DFT results

Task: estimate the HSE06 result for MgZnTe2 (Pmn21).
Answer: calculated direct band gap 2.70 eV and calculated band gap with SOC 2.42 eV

Q: What does HSE06 give for Na2UW2O10 (P-1)?
A: The calculated direct band gap is 4.13 eV.

Q: What does HSE06 give for KSmS2 (R-3m) (remark: 4f levels left out)?
A: The calculated direct band gap is 3.75 eV and the calculated band gap with SOC is 3.09 eV.

Task: estimate the HSE06 result for Ba2HfS4 (I4/mmm).
Answer: calculated direct band gap 1.78 eV and calculated band gap with SOC 1.62 eV

Task: estimate the HSE06 result for Ca5Ta4O15 (P-3c1).
Answer: calculated direct band gap 4.94 eV, mass density 6.38 g cm⁻³ and energy above the convex hull of competing phases 61 meV/atom

Q: What does HSE06 give for ordered In0.5Ga0.5Br2 (P2/c)?
A: The calculated direct band gap is 3.82 eV and the calculated band gap with SOC is 3.73 eV.

Task: estimate the HSE06 result for ordered AlSb0.5As0.5 (P-4m2).
Answer: calculated direct band gap 1.33 eV and calculated band gap with SOC 1.14 eV

Task: estimate the HSE06 result for Ga3O3N (R-3m).
Answer: calculated direct band gap 3.39 eV and calculated band gap with SOC 3.39 eV